DFT results

1. YPt2In (P63/mmc, hexagonal): PBEsol+SOC a-axis plasma energy 4.6 eV, plasma frequency ωp along c 3.8 eV
2. CaGaSn (P63/mmc): PBEsol+SOC a-axis plasma energy 2.1 eV, plasma frequency ωp along c 1.9 eV